Simulation summary

wurtzite AlN (P6₃mc, no. 186), complex formed by an interstitial hydrogen atom and germanium replacing aluminum (Hᵢ–Ge(Al)), charge -1, spin 1/2, about Cs symmetry, nucleus: Ge with 1 H at 1.66 Å and 3 N at 2.01 to 2.10 Å, part of the defect and with the most spin | hybrid DFT (HSE06) (remark: this charge is never the stable one; the isotropic part lacks core polarization) | isotropic ⁷³Ge hyperfine coupling a -973 MHz | axial ⁷³Ge hyperfine coupling b (A∥ = a + 2b) -4.86 MHz
diamond-cubic Ge (Fd3̄m, no. 227), manganese substitutional (Mn(Ge)), at the measured lattice, charge -1, spin 2, about Cs symmetry, nucleus: Ge with 3 Ge at 2.43 to 2.45 Å and 1 Mn at 2.50 Å, 2.5 Å from the atom with the most spin | DD-PBE0 on HSE06 geometries (remark: the isotropic part lacks core polarization) | isotropic ⁷³Ge hyperfine coupling a 9.49 MHz | axial ⁷³Ge hyperfine coupling b (A∥ = a + 2b) 2.01 MHz
rutile GeO₂ (P4₂/mnm, no. 136), technetium replacing germanium (Tc(Ge)), charge 0, spin 3/2, about D2h symmetry, nucleus: Ge with 6 O at 1.86 to 1.92 Å, 2.92 Å from the atom with the most spin, mean of 2 alike | r2SCAN on HSE06 geometries (remark: the isotropic part lacks core polarization) | isotropic ⁷³Ge hyperfine coupling a -11.6 MHz | axial ⁷³Ge hyperfine coupling b (A∥ = a + 2b) -0.25 MHz
zincblende SiGe, cobalt replacing silicon (Co(Si)), an ordered alloy, charge -1, spin 1, about Cs symmetry, nucleus: Ge with 1 Co at 2.36 Å and 3 Si at 2.39 to 2.40 Å, 2.36 Å from the atom with the most spin | hybrid DFT (HSE06) (remark: the isotropic part lacks core polarization) | isotropic ⁷³Ge hyperfine coupling a -12.0 MHz | axial ⁷³Ge hyperfine coupling b (A∥ = a + 2b) -0.55 MHz